DFT results

Formula & Theory & Remark & log10 k_fwd (s⁻¹) at 200 °C & log10 k_fwd (s⁻¹) at 300 °C & log10 k_fwd (s⁻¹) at 400 °C & log₁₀(k_−1/s⁻¹), reverse step, per site with θ = 1 for each reacting adsorbate, T = 300 °C \\
\hline
the reaction CH3CH2C(O)CCCHCHCH* → CH3CH2C(O)CCCHCHC* + H* on Mo(321) & harmonic transition-state theory on r2SCAN+rVV10//rev-vdW-DF2 & the same calculation in rev-vdW-DF2 missed its lab check on barriers & 7.9 & 8.8 & 9.4 & 2.6 \\
the reaction CH2OH* → CH2* + OH* on Ru(10-11) & harmonic transition-state theory on RPBE//rev-vdW-DF2 & - & 7.5 & 8.4 & 9.1 & -1.8 \\